Calculated properties

Compound  System  Theory  Remark  ΔE relative to on-surface F [eV]
subsurface interstitial F under the Ni/Si-terminated NiSi(010) surface  axes b < a < c, the most weakly bound atom of an adsorbed layer of 5.2 F atoms/nm² (3 per cell), with the others left on the surface, most stable site 2.15 to 4.3 Å deep  r²SCAN+rVV10 on rescaled rev-vdW-DF2 geometries  the same calculation in rev-vdW-DF2 missed its lab check on pure metals  4.44
subsurface fluorine occupying an interstitial position in Cu(110)  F in its lowest-energy position at 2.15–4.3 Å depth, 1.8 atoms nm⁻²  RPBE on rescaled rev-vdW-DF2 geometries  the same calculation in rev-vdW-DF2 missed its lab check on pure metals; a whole plane shifted sideways, so it may depend on the slab's size; metastable, as a structure with a displaced host atom lies lower; reference state: has an imaginary mode, so a lower structure may lie near  3.15